[rev-vdW-DF2] the reaction CH3NCH2* → CH3N* + CH2* on Co/Si-terminated CoSi2(110): C-N distance in the transition state (breaking bond) = 2.11 Å, magnitude of the transition state's imaginary frequency (rigid slab) = 318 cm-1, net Bader charge on the adsorbate in the transition state = -1.53 e, zero-point correction to the forward barrier = -0.08 eV
[rev-vdW-DF2] the reaction CH3NH* → CH3* + NH* on Al-terminated NiAl(100): C-N distance in the transition state (breaking bond) = 2.16 Å, magnitude of the transition state's imaginary frequency (rigid slab) = 609 cm-1, net Bader charge on the adsorbate in the transition state = -1.35 e, zero-point correction to the forward barrier = -0.17 eV